First-principles data

Formula, Symmetry, Case, Functional, Remark, Specific surface energy [J/m²]
orthorhombic MoCr, "Cmmm, orthorhombic", "(010) facet, t_film = 6.4 Å", PBEsol+SOC, doubtful, 3.11
tetragonal LaTi2Ga4, "I4/mmm, tetragonal", "(101) facet, t_film = 12.7 Å", HISS, doubtful: it includes the strain energy of another functional's geometry, 1.36
rhombohedral Mg3Y4Bi, "R-3m, rhombohedral", "(11-20) facet, t_film = 5.3 Å", DFT (PBEsol), -, 0.93
orthorhombic CsLi2Sb, "Pmmn, orthorhombic", "(100) facet, t_film = 9.5 Å", r2SCAN meta-GGA, -, 0.44
orthorhombic Rh2Ge, "Pnma, orthorhombic", "(100) facet, t_film = 8.1 Å", DFT (PBEsol), -, 2.06
NiCuZnAl, P4mm, "(110) surface, 6.1 Å film", r²SCAN+rVV10, -, 1.76
orthorhombic TiTaAl4, "Cmcm, orthorhombic", "(010) facet, t_film = 12.2 Å", HSE06 hybrid DFT, doubtful: it includes the strain energy of another functional's geometry, 1.86
tetragonal Ti6CBi2, "I4/mmm, tetragonal", "(101) facet, t_film = 9.7 Å", DFT (PBEsol), -, 1.32
tetragonal Y4Ag3Zn, "P4/mmm, tetragonal", "(110) facet, t_film = 5.0 Å", PET-OMat-S (machine-learned potential), -, 0.88
orthorhombic Na2PtSe2, "Cmc2_1, orthorhombic", "(100) facet, t_film = 7.4 Å", rev-vdW-DF2, doubtful: it includes the strain energy of another functional's geometry, 0.77
monoclinic CuI2Br, "P2_1/m, monoclinic", "(110) facet, t_film = 11.2 Å", DFT (PBEsol), -, 0.16
epsilon-Ti2N, P42/mnm, "(001) surface, 7.5 Å film", PET-OMat-S (machine-learned potential), -, 2.55
cubic Mn2As, "F-43m, cubic", "(110) facet, t_film = 5.8 Å", PBEsol+SOC, "doubtful: the run may have ended in a false, metastable or unconverged electronic or spin state", 2.28
orthorhombic BaSnBi2, "Cmcm, orthorhombic", "(001) facet, t_film = 9.0 Å", DFT (PBEsol), -, 0.42
AuSbTe, C2/c, "(110) surface, 12.6 Å film", r²SCAN+rVV10+SOC, doubtful: it includes the strain energy of another functional's geometry, 0.38
orthorhombic Zr3GeO, "Cmcm, orthorhombic", "(110) facet, t_film = 13.4 Å", r2SCAN meta-GGA, -, 1.91
tetragonal FePdNi, "I4mm, tetragonal", "(100) facet, t_film = 6.5 Å", r2SCAN meta-GGA, doubtful: it includes the strain energy of another functional's geometry, 2.08
La2CoPtGe4, Amm2, "(110) surface, 4.6 Å film", r2SCAN meta-GGA, -, 1.23
monoclinic LaRhSi2, "P2_1/m, monoclinic", "(010) facet, t_film = 8.2 Å", HSE06 hybrid DFT, doubtful: it includes the strain energy of another functional's geometry, 1.30
trigonal MgCd2SSe2, "P3m1, trigonal", "(11-20) facet, t_film = 7.8 Å", HISS+SOC, doubtful: it includes the strain energy of another functional's geometry, 0.54
tetragonal RbK2NbO4, "I-42m, tetragonal", "(100) facet, t_film = 8.9 Å", SevenNet-l3i5 (machine-learned potential), -, 0.46
tetragonal CaScSe2, "P4/mmm, tetragonal", "(110) facet, t_film = 5.6 Å", DFT (PBEsol), -, 0.45
La2PtPd, R-3m, "(11-20) surface, 8.4 Å film", rMS-RPBEl, doubtful: it includes the strain energy of another functional's geometry, 0.89
CdPbO3, R-3, "(10-11) surface, 9.3 Å film", HSE06 hybrid DFT, -, 1.08